Crystal  Symmetry  System  Method  Result  measured
hcp cadmium  -  substitutional Ag, 1 out of 36  DFT (PBE)  energy of substitution -0.1 eV  -
Hf2Ni8As3P  No. 38  -  r2SCAN meta-GGA  formation energy per atom -0.6 eV/atom  -
Ta2VW3 (010) surface  No. 65  d_slab = 9.0 Å  DFT (PBEsol)  nearest-neighbor distance averaged over all atoms 2.674 Å; separation of the film's two opposite outermost atomic planes 6.882 Å; minimum nearest-neighbour distance 2.595 Å  -
PbSn4Se5 (110) surface  No. 139  d_slab = 9.0 Å  DFT (PBEsol)  conduction band minimum below the vacuum level 3.9 eV  -
Ge3Si3N8  No. 146  neutral N monovacancy (next to 3 Si), supercell of 28 atoms  DFT (PBE)  avg. 1NN radial relaxation around the defect (+ outward, − inward) 0.014 Å; greatest distance moved by any host atom 0.122 Å  -
In2GaTe2Se  No. 156  -  PET-OMAD-S (machine-learned potential)  softest optical mode frequency at q = 0 (negative if unstable) 60.51 cm⁻¹  -
ZrFePdSi2  I-4m2  -  PET-OMat-S (machine-learned potential)  volume 15 Å³ per atom  -
MgO  Fm-3m  -  rigid-ion Morse (force field)  modulus of rigidity (Hill average) 101.0 GPa; E_VRH 252.5 GPa; c11 295.4 GPa; c12 105.1 GPa; c44 105.1 GPa; Voigt-Reuss-Hill Poisson ratio ν_VRH 0.250  shear modulus 129 GPa (treated as isotropic solid), Young's modulus 320 GPa (cubic), C11 297.08 GPa (single crystal, 298 K), C12 96 GPa, C44 148 GPa (single crystal, 293 K, ultrasonic), Poisson's ratio 0.182 (rock salt, 298 K, Hill average of single-crystal elastic constants, ultrasonic pulse)